A sheet of 2H-WSSe in P63mc (3 layers) was studied in LDA (remark: doubtful), where its electron affinity χ equals 5.45 eV. monoclinic ordered Hf0.5Ti0.5Cl4 in P2 was studied in r2SCAN+rVV10, where its GH equals 8.61 GPa, its E_Hill equals 21.55 GPa and its highest Γ-point phonon frequency of the simulation cell equals 449.6 1/cm.